First-principles data

amorphous InGaZnO4 with a low mass density of 5.24 g cm⁻³, Ga atom (bonded to 4 O; 3.77 Å from the defect) at an O vacancy holding two H (charge 0; as two H on metals; the missing O was bonded to 2 Ga and 1 Zn; nearest metals Ga at 1.7 Å, Ga at 1.9 Å, Zn at 3.4 Å, In at 3.9 Å and Ga at 4.1 Å) | r²SCAN (remark: such values missed their lab check; a learned potential made the glass) | quadrupole coupling C_Q of ⁷¹Ga: 15.1 MHz | field-gradient asymmetry η: 0.58